Simulation summary

- dimolybdenum nitride (Mo2N) (I4_1/amd, No. 141): RPBE on rescaled r2SCAN geometries (remark: not checked against measurements) area-normalised bulk conductance in the ballistic limit ([1-1-1] direction, 300 K) 0.894 ×10¹⁵ S/m²
- hydroxyl-terminated MgO(111) slab (13.1 bridging OH/nm²) that has adsorbed 1.1 HF/nm², removal of one surface atom as H2O(g), periodic surface cell, 0.92 nm² in area: HSE06//r2SCAN+rVV10 (remark: not checked against measurements; a rebuilt layer, which a real surface needn't reach; an upper bound) lowest-energy removal cost among the sites examined, any ligands taken off the surface 0.45 eV
- reaction Ru(EtCp)(dmpd)* → Ru(dmpd)* + (EtCp)* on Ru(0001) precovered with 0.6 dmpd per nm², 1.59 nm² cell, dmpd: 2,4-dimethylpentadienyl: RPBE//rev-vdW-DF2 (remark: any barrier to entering the layer is left out; DFT didn't follow the whole path; the saddle is mainly another motion than the bond's breaking) transition-state energy referenced to the vapour-phase reactant 2.38 eV
- amorphous Ga-Zn-O with Ga:Zn = 1:1, O atom (neighbours Ga at 1.81 Å (which has 4 O), Ga at 1.93 Å (5 O), Zn at 1.94 Å (4 O)), sample 2, generated by quenching, no defect introduced: DFT (r2SCAN) (remark: not checked against measurements; a learned potential made the glass) initial-state O 1s core-level binding energy shift relative to the O average in the defect-free film -0.39 eV
- rearranged variant of OH/a-InGaZnO4 after 6.9 F-for-OH substitutions per nm², reaction OH(surface) + 1/2 F2(g) → F(surface) + 1/2 O2(g) + 1/2 H2(g), periodic surface cell, 1.16 nm² in area: RPBE//r2SCAN+rVV10 (remark: not checked against measurements; one patch of a glass that a learned potential made) mean ΔE_rxn from zero up to this coverage -0.56 eV
- β-Si3N4(0001) with 6.0 NH2 and 6.0 NH per nm², band of the C-H stretch of CH3 bonded to N (the highest in wavenumber of 3 such; one mode per cell) at the reacting site after the step N-H* + SiMe2(NMe2)2 → N-SiMe(NMe2)2* + CH4, 1.5 nm² cell: r2SCAN+rVV10 (remark: the product may have lower forms) mean bond length ⟨r⟩ of the stretching bonds 1.089 angstrom, Cartesian force constant of the bonded pair projected onto the bond axis 30.7 eV/Å²
- the reaction Ti(N(CH3)2)3Cp(g) + 15/4 [AlH(CH3)2]2(g) → TiAl(s) + 13/2 Al(CH3)3(g) + 3 HCN(g) + 7/2 CH4(g): ωB97M(2) with measured sublimation enthalpies and rev-vdW-DF2's formation energy of the solid (remark: the same calculation in ωB97M-V missed its lab check) ΔH_rxn(298 K) 3.35 eV
- an isolated pair of neutral Br and Cd atoms, lowest electronic state found, the interaction energy over the bare nuclei's repulsion: scalar-relativistic r2SCAN (remark: not checked against measurements) screening function at r = 0.7 Å 0.0239, screening function at r = 0.8 Å 0.0168, screening function at r = 0.9 Å 0.0115, screening function at r = 1 Å 0.00791, screening function at r = 1.1 Å 0.00547, screening function at r = 1.2 Å 0.00383
- polar orthorhombic (Pca21) Hf0.5Zr0.5O2 with Gd on 12.5% of the cation sites, Ti on 6.25% of the cation sites and compensating vacancies on 3.12% of the O sites, stress-free, one quasi-random Hf13Zr13Gd4Ti2O62 cell: r2SCAN+rVV10 (remark: the polar phase is strongly distorted) mass density ρ 7.974 g/cm3, effective IR-active phonon frequency 288 cm-1
- gas-phase ligand exchange between RhCl(CO)2 and SiH2Cl2 to form RhH(CO)2 and SiHCl3: CCSD(T)//ωB97X-D3(BJ) (remark: not checked against measurements; its basis overbinds saddles with such heavy atoms, so the barrier is probably too low) enthalpy of the singlet transition state for step 2 of 2 relative to the separated reactants at 298 K -50.1 kJ/mol
- N(CH3)2 adlayer on the Ru/Si-terminated RuSi(110) surface (CsCl structure), slab area 0.97 × 10⁻¹⁴ cm² per cell: optB88-vdW//rev-vdW-DF2 (remark: not checked against measurements) average formation energy per adsorbate at a coverage of 1.0 nm⁻², relative to gas-phase CH4, NH3 and H2 1.39 eV, average formation energy per adsorbate at a coverage of 2.1 nm⁻², relative to gas-phase CH4, NH3 and H2 1.34 eV, average formation energy per adsorbate at a coverage of 3.1 nm⁻², relative to gas-phase CH4, NH3 and H2 1.44 eV, average formation energy per adsorbate at a coverage of 4.1 nm⁻², relative to gas-phase CH4, NH3 and H2 1.42 eV, average formation energy per adsorbate at a coverage of 5.1 nm⁻², relative to gas-phase CH4, NH3 and H2 1.56 eV
- amorphous In-Ga-Zn-O (In:Ga:Zn = 1:4:1), Zn atom (bonded to 4 O; 2.50 Å from the defect) at interstitial H (charge +1; as a hydroxyl; nearest metals Ga at 2.5 Å, Zn at 2.5 Å, In at 3.0 Å, Ga at 3.4 Å and In at 3.4 Å): LAK on r2SCAN geometries (remark: such values missed their lab check; a learned potential made the glass) C_Q(⁶⁷Zn) 23.4 MHz
- an N dangling bond (backed by two Si) near the interface of Si3N4 on Si(001), 1.6 Å into the amorphous Si3N4 from interface 1, total charge 0, reaction: N-H + H′2 → N-H′ + HH′: hybrid DFT (HSE06) (remark: one path at one site in one model; an end point may not be fully relaxed; more than one step, with one saddle converged; not checked against measurements) energy of the transition state with respect to a lone neutral passivated site and a free H2 molecule 2.90 eV
- an isolated pair of neutral C and Si atoms, lowest electronic state found, relative to the separate atoms: scalar-relativistic CCSD(T) (remark: not checked against measurements) E_int at R = 0.07 Å 10891.4 eV, E_int at R = 0.1 Å 6466.7 eV, E_int at R = 0.125 Å 4544.0 eV, E_int at R = 0.15 Å 3359.4 eV, E_int at R = 0.2 Å 2040.9 eV, E_int at R = 0.25 Å 1346.3 eV
- reaction BiBr⁺(g) → Bi⁺(g) + Br(g): ωB97M-V//ωB97X-D3(BJ) (remark: not checked against measurements; an atom's spin-orbit lowering may be too small) fragmentation energy at 0 K 1.78 eV
- isolated system of one neutral calcium atom and one neutral hafnium atom, head-on approach along the lowest potential curve found, at the stated c.m. energy: scalar-relativistic r2SCAN (remark: not checked against measurements; lacks spin-orbit coupling, which matters here) r_min at 1 eV 2.148 angstrom, r_min at 3 eV 1.922 angstrom, r_min at 10 eV 1.639 angstrom, r_min at 30 eV 1.369 angstrom, r_min at 100 eV 1.078 angstrom
- α-Al2O3 (R-3c), F on O's site next to a vacancy of O, in its lowest form at each charge: DD-r2SCAN (remark: the supercell may bias an open shell's anisotropy; not checked against measurements) slope of the defect formation energy versus biaxial strain in the (001) plane (tensile positive) for charge state 0 0 meV/%, minimum ∂E_form/∂ε over orientations, uniaxial tension along [100] with lateral relaxation, charge state 0 -28 meV/%, dE_f/dε for uniaxial stress ∥ [100] (ε > 0 in tension, q = 0, max. over orientations) 51 meV/%
- MoO2Cl2(ads) on O-precovered Mo(110) with an O areal density of 10.7 × 10^14 cm⁻², slab area 1.12 × 10⁻¹⁴ cm² per cell: RPBE//rev-vdW-DF2 (remark: the same calculation in rev-vdW-DF2 missed its lab check on clean surfaces; the layer rearranges into a higher form than its reference, and a lower one may exist; an adsorbed state may be short-lived; it may split as it lands; the layer has a lower arrangement that the search missed) adsorption energy, with more negative values meaning stronger binding -0.52 eV, E_ads − E_ads(clean surface), positive if weaker 2.36 eV
- amorphous form of In2O3, O atom (bonded to 4 In; 3.31 Å from the defect) at an O vacancy (charge 0; the missing O was bonded to 4 In; nearest metals In at 1.8 Å, In at 2.0 Å, In at 2.6 Å, In at 3.0 Å and In at 3.7 Å): DFT (r2SCAN) (remark: such values missed their lab check; a learned potential made the glass; it may ionize in a larger cell) C_Q(¹⁷O) -2.98 MHz, electric-field-gradient (EFG) asymmetry η 0.31
- interstitial H in non-crystalline Ga-Zn oxide of metal ratio Ga:Zn = 1:5, 150-atom supercell, sample 4: DD-PBE0 (remark: a learned potential made the glass; not checked against measurements) charge transition level ε(+1/-1) below the CBM using the lowest-energy site of each charge state (-1 state restricted to the hydride) 0.03 eV, E_CBM − ε(+1/-1), each charge state in its own ground-state site 0.03 eV
- vacant O site at the 180° domain wall lying in the (100) plane of the polar o-phase (Pca2₁) of Hf0.5Zr0.5O2, with the tetragonal pattern reversed and the polar layers in register, cations ordered in planes that alternate along c, charge +2, defect at (0.25, 0.25, 0.25) of the non-polar parent's cell, 4-fold O site, one defect per 51 Å² of wall, wall moving with oxygen crossing the cation plane: LDA on r2SCAN+rVV10 geometries (remark: not checked against measurements; the wall slides freely from some places; a well on the path isn't counted; uncorrected for its images' field, which can attract the wall) highest overall energy barrier for domain-wall motion past the defect in the easier direction 0.401 eV, overall energy barrier for the domain wall to pass the defect, harder direction 0.478 eV
- reaction Ti(CH3)2Cp2* → Ti(CH3)2(Cp)* + (Cp)* on Al-terminated Al3Ti(110): harmonic transition-state theory on optB88-vdW//rev-vdW-DF2 (remark: the same calculation in rev-vdW-DF2 missed its lab check on barriers; it probably has a faster way to split; only an estimate, as no saddle converged) log10 of the forward rate constant in s⁻¹ at 200 °C -4.6, log10 of the forward rate constant in s⁻¹ at 300 °C -1.3, log10 of the forward rate constant in s⁻¹ at 400 °C 1.1, log10 of the reverse rate constant in s⁻¹ at 300 °C, per site at unit coverages -4.9, log10 of the fraction of gas-phase collisions with the surface that lead to reaction at 300 °C -12.5
- bare W(110) surface, reaction HfCp2Me2 → Hf(C5H5)2Me* + Me* (HfCp2Me2 = bis(cyclopentadienyl)dimethylhafnium) at a full inhibitor layer of trimethoxy(propyl)silane (bound by Si(nPr)(OMe)3 → SiC5H13O2* + CH2O* + ½ H2; 2.0 per nm²), less one molecule per cell,, 1.48 nm² of surface per supercell: r2SCAN+rVV10 (remark: not checked against measurements; the reference layer relaxed to a lower form) reaction energy from the separated reactants to the adsorbed products -1.17 eV
- amorphous SiO2 with an OH coverage of 4.1 nm⁻², etch step (*O)3Si(OH) + HF(g) → (*O)2SiF(OH) + *OH (HF breaking the Si-O back bond), at one SiO₄ unit with initial-state Si–O distances of 1.60, 1.63, 1.64 and 1.64 Å, lateral cell area 1.45 nm²: HSE06-D3(BJ)//r2SCAN+rVV10 (remark: not checked against measurements; one patch of a glass that a learned potential made; one site of one small amorphous model; the surface is metastable, as it has a lower form) E_ads of the reactant prior to reaction (more negative = stronger binding) -0.56 eV, energy of the product relative to the separated reactants -1.10 eV, lowest reaction energy found among the sites, separated reactants to product -1.56 eV